| Formula | Space group | Case | Theory | Result |
|---|---|---|---|---|
| MnZn3 | P63/mmc | j: 0.4, double counting: fixed, bands: r2scan, kelvin: 600 | r2SCAN+DMFT at 600 K with J = 0.4 eV and a fixed double counting | relative resistivity variation (assumed scattering rate 1/τ → 0.1/τ) 20 %; electronic contribution to the thermal conductivity of the paramagnetic phase at 600 K (DMFT) 8.9 W/(m·K) |
| Ba3Ru4O12 | Im-3m | double counting: following, bands: r2scan, kelvin: 600 | r2SCAN+DMFT at 600 K | relative resistivity variation (assumed scattering rate 1/τ → 0.1/τ) 25 %; electronic contribution to the thermal conductivity of the paramagnetic phase at 600 K (DMFT) 8.1 W/(m·K) |
| Mg2MnTi3O8 | R3m | u: 3.0, double counting: following, bands: pbesol, kelvin: 600 | PBEsol+DMFT at 600 K with U = 3 eV | relative resistivity variation (assumed scattering rate 1/τ → 0.1/τ) 58 % |
| SrSmNiO4 | I4mm | double counting: following, bands: pbesol, kelvin: 600 | PBEsol+DMFT at 600 K | relative resistivity variation (assumed scattering rate 1/τ → 0.1/τ) 31 %; DMFT power factor in the paramagnetic state at 600 K 2.1 μW/(cm K²); electronic contribution to the thermal conductivity of the paramagnetic phase at 600 K (DMFT) 4.9 W/(m·K) |
| FeTaN2 | P63/mmc | double counting: fixed, bands: r2scan, kelvin: 600 | r2SCAN+DMFT at 600 K with a fixed double counting | relative resistivity variation (assumed scattering rate 1/τ → 0.1/τ) 87 % |
| HfMnB4 | Cmmm | - | r2SCAN+DMFT at 600 K with a fixed double counting | relative resistivity variation (assumed scattering rate 1/τ → 0.1/τ) 82 % |
| FeZn3 | P63/mmc | double counting: fixed, bands: r2scan, kelvin: 600 | r2SCAN+DMFT at 600 K with a fixed double counting | relative resistivity variation (assumed scattering rate 1/τ → 0.1/τ) 22 %; electronic contribution to the thermal conductivity of the paramagnetic phase at 600 K (DMFT) 12.1 W/(m·K) |
| Ti6MnFe14Si7 | R-3 | - | r2SCAN+DMFT at 600 K with a fixed double counting | relative resistivity variation (assumed scattering rate 1/τ → 0.1/τ) 26 %; DMFT power factor in the paramagnetic state at 600 K 1.3 μW/(cm K²); electronic contribution to the thermal conductivity of the paramagnetic phase at 600 K (DMFT) 0.8 W/(m·K) |